## Fe4Pd5 (space group I4/mmm)
MS1 results
net magnetization: 1.61 μB/atom